We ran DD-PBE0 on HSE06 geometries on Ge on Si's site next to a vacancy of Si in diamond cubic Si in Fd-3m (charge +1, spin 1/2, about Cs symmetry, nucleus: Si with 3 Si at 2.34 to 2.37 Å, 3.86 Å from the atom with the most spin, mean of 2 alike) (remark: sensitive to the k-mesh) and found that its net spin on the atom (in its Voronoi cell) is 0.025 electrons.
When the etch step *NiCl + *Cl → NiCl2(g) (the Ni is an adatom, and takes Cl from the terrace) on (110) surface of NiAl with 6.5 terrace Cl per nm² (0.92 nm² cell) is calculated with RPBE//r2SCAN+rVV10 (remark: not checked against measurements), the activation barrier is 0.10 eV.
We ran optB88-vdW//rev-vdW-DF2 on H₂O(ads) on PtSi(011) (b < a < c setting) with outermost Si layer (remark: the same calculation in rev-vdW-DF2 missed its lab check) and found that its adsorption energy (negative if bound) is -0.50 eV.
When a nearest-neighbor V_Si–Ga_Si pair in zinc-blende Si₀.₅Ge₀.₅ (an ordered alloy, net spin 0 μB at charge -1 and 1 μB at charge -2) is calculated with HSE06 (remark: the same atoms are lower as another defect; the spin is unsure; the pair isn't bound at some charges; such barriers missed their lab check, and real ones can be far lower), the Marcus capture barrier (electron capture at charge -1) is 0.18 eV and the Marcus capture barrier (hole capture at charge -2) is 0.69 eV.